DFT results

RPBE on rescaled r2SCAN geometries predicts that tetragonal zirconium trialuminide [#139] (Strukturbericht D0_23) (remark: not checked against measurements) has a bulk ballistic conductance per unit area along [010] at room temperature of 0.428 ×10¹⁵ S/m².